| crystal | space group | case | theory | remark | result |
|---|---|---|---|---|---|
| NaLi2MoO3F3 | #146 | - | DFT-r2SCAN | doubtful | hole mass (harmonic mean over directions) 4.235 m_e |
| RuFeP4 | #10 | - | DFT (LDA) | doubtful: the gap is so narrow that the bands may be inverted | hole mass (harmonic mean over directions) 0.606 m_e |
| K2SBr3Cl3 | #42 | - | MS0 | - | hole mass (harmonic mean over directions) 1.455 m_e; energy of mixing from K2SCl6 and K2SBr6 in the Fm-3m structure 4.883 meV/atom |
| Rb2In2As2O | #12 | - | BEEF-vdW | doubtful | hole mass (harmonic mean over directions) 0.422 m_e |
| SrZnOTe | #186 | - | DFT-r2SCAN | - | hole mass (harmonic mean over directions) 0.346 m_e |
| Bi3ScO6 | #148 | - | DFT-PBEsol | doubtful | hole mass (harmonic mean over directions) 1.247 m_e |
| CsRb2Ag3AsP | #160 | - | DFT-r2SCAN | doubtful | hole mass (harmonic mean over directions) 0.899 m_e |
| KRb5Au2Br4 | #12 | - | DFT-r2SCAN | doubtful | hole mass (harmonic mean over directions) 2.612 m_e |
| Cu2SnCl6 | #148 | - | r2SCAN+rVV10 | doubtful | hole mass (harmonic mean over directions) 4.119 m_e |
| ZrMoO4 | #141 | - | DFT-r2SCAN | - | hole mass (harmonic mean over directions) 2.079 m_e; largest spin moment on one atom 1.445 μB |
| MgZn4O5 | #71 | - | BLYP | doubtful | hole mass (harmonic mean over directions) 1.058 m_e |
| Au2BrI | P42cm | sheet, 4 layers | TASK | - | hole mass (harmonic mean over directions) 0.468 m_e |
| NaLiMn2Cl6 | #146 | - | WC | doubtful | hole mass (harmonic mean over directions) 3.607 m_e |
| Bi4Te4SeS | #10 | - | LDA (VWN) | doubtful: the gap is so narrow that the bands may be inverted | hole mass (harmonic mean over directions) 0.135 m_e |
| TeSeO4 | #20 | - | DFT (LDA) | doubtful | hole mass (harmonic mean over directions) 2.038 m_e |
| Cs2MgCdSbAs | #24 | - | DFT-PBEsol | - | hole mass (harmonic mean over directions) 0.416 m_e; shear modulus (Hill average) 12.86 GPa; Young's modulus (Hill average) 31.59 GPa; highest zone-centre vibration of the computed cell 239.4 cm⁻¹; energy of mixing from Cs2MgCdAs2 and Cs2MgCdSb2 in the P-4m2 structure 9.560 meV/atom; Poisson's ratio (Hill average) 0.229 |
| Cs4ZnCdSb2H2 | #6 | - | DFT-r2SCAN | doubtful | hole mass (harmonic mean over directions) 0.409 m_e |
| RbKAg2Te2 | #164 | - | SG4 | - | hole mass (harmonic mean over directions) 0.111 m_e |
| Li2TlAsSe4 | #121 | - | DFT-r2SCAN | - | hole mass (harmonic mean over directions) 0.481 m_e; shear modulus (Hill average) 12.79 GPa; Young's modulus (Hill average) 32.99 GPa; elastic constant C11 50.58 GPa; elastic constant C12 27.00 GPa; elastic constant C13 17.11 GPa |
| CaSn2Te3 | #71 | - | r2SCAN+SOC | - | hole mass (harmonic mean over directions) 0.113 m_e |
| TlBO3 | #167 | - | DFT-PBEsol | - | hole mass (harmonic mean over directions) 1.390 m_e |
| SrSiAs2 | #122 | - | r2SCAN-L | - | hole mass (harmonic mean over directions) 0.316 m_e |
| SrO4Cl2 | #68 | sheet, 2 layers | vdW-DF3-opt2 | - | hole mass (harmonic mean over directions) 3.032 m_e |
| In2Ga2Se5Te | #8 | - | BEEF-vdW | doubtful: the gap is so narrow that the bands may be inverted | hole mass (harmonic mean over directions) 0.521 m_e |
| Cd2SiGeO6 | #146 | - | SCAN | - | hole mass (harmonic mean over directions) 2.235 m_e |
| W3Mo2S10 | #8 | - | r2SCAN+D3(BJ)-ATM | - | hole mass (harmonic mean over directions) 0.675 m_e |
| ScGaSi2O7 | #5 | - | DFT-HSE06 | - | hole mass (harmonic mean over directions) 2.080 m_e |
| InGaBP3 | Cm | - | DFT (LDA) | - | hole mass (harmonic mean over directions) 0.210 m_e |
| CaPS3 | #148 | - | r2SCAN+D3(BJ) | - | hole mass (harmonic mean over directions) 1.469 m_e |
| HfSi3O8 | #71 | - | DFT-PBEsol | - | hole mass (harmonic mean over directions) 1.528 m_e |
| Cd8S5SeTe2 | Pmm2 | - | DFT-PBEsol | doubtful | hole mass (harmonic mean over directions) 0.186 m_e |
| MgCu2SnSe4 | #31 | - | DFT-r2SCAN | doubtful: the gap is so narrow that the bands may be inverted | hole mass (harmonic mean over directions) 0.236 m_e |